Ag12Sn2BiPb (space group I4/mmm) was studied in DFT-PBEsol, where its average DOS within approximately ±0.4 eV of the Fermi level equals 0.292 states/eV per atom.

Within r²SCAN+D3(BJ), monoclinic VSSe (space group No. 8) is found to have a ⟨dNN⟩ (V site, 6-fold coordination) of 2.420 Å.

Within HISS, cubic MnFeRhGe (space group No. 216) (-1.6% biaxial strain in the (111) plane) (remark: doubtful: the cells may be in different spin or electronic states, so their differences needn't come from the stated change) is found to have a magnetic moment per atom of 1.6 μB/atom.

Within DFT-r2SCAN, monoclinic Ca2GeS4 (space group No. 11) is found to have a calculated bandgap energy of 2.6 eV.

Within DFT-PBEsol, tetragonal FePt5 (space group No. 123) (spins 120° spiral) is found to have a magnetic moment per atom of 0.0 μB/atom.

Cd7S2Se2Te3 (space group C2/m) was studied in PET-OMat-S (machine-learned potential), where its frequency of the lowest Γ-point optical mode (negative values denote imaginary frequencies) equals -39.91 1/cm.

Within DFT-r2SCAN, MnPtCu2 (space group P4/mmm) is found to have a Poisson's ratio (Hill) of 0.314, an isotropic aggregate VP of 4.764 km s⁻¹, a polycrystalline transverse sound velocity of 2.483 km s⁻¹ and a θD from elastic constants of 349.4 K.

Within DFT-r2SCAN, cubic Mg2Sc6O (space group No. 225) (-1.5% biaxial strain in the (110) plane) is found to have an average DOS within approximately ±0.2 eV of the Fermi level of 0.921 states/eV per atom, a strain-induced change in total energy of 4.479 meV/atom and an average in-plane stress (tensile positive) of -2.377 GPa.

Within MACE-MPA-0 (machine-learned potential), hexagonal TaAu2 (space group No. 191) is found to have a cell volume per atom of 17 Å^3/atom.

orthorhombic In3BN4 (space group No. 44) was studied in DFT-r2SCAN, where its lattice parameter a equals 3.214 Å, its lattice constant b equals 10.46 Å, its c-axis lattice parameter equals 6.389 Å, its density equals 6.358 g/cm3 and its mean NN distance equals 1.880 Å.

PtP (space group R-3m) (-3% biaxial strain in the (0001) plane) was studied in PET-MAD-S 1.6 (machine-learned potential), where its cell volume per atom equals 17 Å^3/atom.

Within LDA+U, monoclinic CuNiO2 (space group No. 12) (spins up-up-down) is found to have an average DOS within approximately ±0.4 eV of the Fermi level of 0.371 states/eV per atom, a near-EF spin polarization of 7.79 %, a maximum local spin moment of 1.605 μ_B and a magnetic energy difference E − E(FM start) of 402.3 meV per Ni atom.